Computed values

Calculations on Al diffusion along the Σ13 (431)[-111] symmetric tilt grain boundary in fcc Cu with RPBE (remark: the same calculation in r2SCAN missed its lab check; may depend on the cell's width) yield a minimum activation energy over directions, referenced to bulk diffusion of -0.44 eV and an effective boundary activation energy with segregation, Qgb + E_seg, minus the bulk activation energy (lowest-Q direction) of -0.55 eV.
With RPBE, we obtain for W diffusion along the Σ7 (21-30)[0001] symmetric tilt grain boundary in hcp Ru (remark: the same calculation in r2SCAN missed its lab check; may depend on the cell's width) a minimum activation energy over directions, referenced to bulk diffusion of -2.39 eV and an effective boundary activation energy with segregation, Qgb + E_seg, minus the bulk activation energy (lowest-Q direction) of -2.69 eV.
Calculations on Ta diffusion along the Σ5 (001) twist grain boundary in fcc Rh with r2SCAN meta-GGA (remark: this method missed its lab check; may depend on the cell's width) yield a minimum activation energy over directions, referenced to bulk diffusion of -1.74 eV and an effective boundary activation energy with segregation, Qgb + E_seg, minus the bulk activation energy (lowest-Q direction) of -1.93 eV.
With RPBE, we obtain for interfacial diffusion of Re at the Mo(110)/TiN(111) coincidence interface with Ti-terminated TiN (matched at 14:13 surface cells, rotated by 0.8°, TiN strained by 0.2% and -2.7%) (remark: the same calculation in r2SCAN missed its lab check; an idealized interface; may depend on the cell's width) a minimum activation energy over directions, referenced to bulk diffusion of -0.21 eV and an effective boundary activation energy with segregation, Qgb + E_seg, minus the bulk activation energy (lowest-Q direction) of -0.50 eV.
With DFT (PBEsol), we obtain for O diffusion along the Σ11 (113)[1-10] symmetric tilt grain boundary in bcc Mo (remark: the same calculation in r2SCAN missed its lab check; the path in the bulk is nearly flat, and its top is unsure) a minimum activation energy over directions, referenced to bulk diffusion of 0.58 eV and an effective boundary activation energy with segregation, Qgb + E_seg, minus the bulk activation energy (lowest-Q direction) of -1.82 eV.
Calculations on diffusion of P along the Cu(111)–TaN(0001) coincidence boundary, with Ta-terminated WC-type TaN (matched at 4:3 surface cells, rotated by 30°, TaN strained by -0.6% and -0.6%) with r2SCAN meta-GGA (remark: this method missed its lab check; an idealized interface; may depend on the cell's width) yield a minimum activation energy over directions, referenced to bulk diffusion of -0.69 eV and an effective boundary activation energy with segregation, Qgb + E_seg, minus the bulk activation energy (lowest-Q direction) of -1.50 eV.
Calculations on grain boundary diffusion of Ge along the Σ5 (310)[001] symmetric tilt grain boundary in fcc Au with r2SCAN meta-GGA (remark: this method missed its lab check) yield a minimum activation energy over directions, referenced to bulk diffusion of -0.07 eV and an effective boundary activation energy with segregation, Qgb + E_seg, minus the bulk activation energy (lowest-Q direction) of -0.62 eV.
With DFT (PBEsol), we obtain for grain boundary diffusion of Hf along the Σ5 (210)[001] symmetric tilt grain boundary in fcc Ir (remark: the same calculation in r2SCAN missed its lab check; may depend on the cell's width) a minimum activation energy over directions, referenced to bulk diffusion of -1.25 eV and an effective boundary activation energy with segregation, Qgb + E_seg, minus the bulk activation energy (lowest-Q direction) of -2.13 eV.